DFT results

When ordered Ba0.5Sr0.5AuSF [P4mm, tetragonal] is calculated with SevenNet-0 (machine-learned potential), the average volume per atom is 21 A^3/atom. We ran vdW-DF on ordered Cd0.75Zn0.25S0.5Se0.5 [P3m1, trigonal] and found that its average volume per atom is 27 A^3/atom.